{"compound": "the reaction SiHBr2* → SiBr2* + H* on W(110)", "method": "harmonic transition-state theory on optB88-vdW//rev-vdW-DF2", "remark": "the same calculation in rev-vdW-DF2 missed its lab check on barriers; a reactant or product has no intact minimum; further bonds break past the saddle", "log10(kf/s⁻¹) at 200 °C": 12.5, "log10(kf/s⁻¹) at 300 °C": 12.7, "log10(kf/s⁻¹) at 400 °C": 12.8}
{"compound": "amorphous In-Zn oxide (In:Zn = 1:2)", "system": "O atom (bonded to 2 In and 1 Zn; to 2 In and 2 Zn without the defect; 3.07 Å from the defect) at an O vacancy (charge 0; the missing O was bonded to 2 In and 2 Zn; nearest metals In at 1.5 Å, Zn at 1.9 Å, Zn at 2.4 Å, In at 2.5 Å and Zn at 2.9 Å)", "method": "r²SCAN", "remark": "not checked against measurements; a learned potential made the glass; includes a lasting rearrangement of the glass; with the core hole its sign may differ", "ΔEB(O 1s, initial state) with respect to the pristine-film O average [eV]": 0.18, "defect-induced initial-state shift in the O 1s binding energy of the same atom [eV]": -0.25}
{"compound": "amorphous Ga-Zn oxide (Ga:Zn = 1:2)", "system": "Zn atom (with a share of the trapped electrons; neighbours O at 1.92, 2.02 and 2.26 Å; nearest metal Ga at 2.38 Å; 4.93 Å from the defect) at an O vacancy holding one H (charge -1; as H on metal; the missing O was bonded to 1 Ga and 2 Zn; nearest metals Zn at 1.3 Å, Zn at 2.0 Å, Ga at 2.7 Å, Ga at 3.2 Å and Ga at 3.4 Å)", "method": "r²SCAN", "remark": "not checked against measurements; a learned potential made the glass; metals trap two of the electrons, and in HSE06 such forms are almost never as stable as charge +1; without the cell's charged background, about 0.2 eV higher per unit of positive charge; with the core hole its sign may differ", "ΔEB(Zn 1s, initial state) with respect to the pristine-film Zn average [eV]": 0.41, "defect-induced initial-state shift in the Zn 1s binding energy of the same atom [eV]": 0.47}
{"compound": "amorphous InGaZnO_x (In/Ga/Zn molar ratio 3/1/1)", "system": "O atom (neighbours Ga at 1.85 Å (which has 4 O), Ga at 1.87 Å (4 O), In at 2.12 Å (5 O); 2.42 Å from the defect) at an O vacancy (charge +2; the missing O was bonded to 2 In and 1 Ga; nearest metals Ga at 2.1 Å, In at 2.2 Å, In at 2.3 Å, In at 3.2 Å and Zn at 3.3 Å), broadened by 1 eV, energy scale aligned to the experimental peak of ZnO", "method": "LAK with a full core hole on r2SCAN geometries", "remark": "not checked against measurements; a learned potential made the glass; includes a lasting rearrangement of the glass", "O K-edge XAS cross section at the maximum of the sole peak [Mb]": 1.10}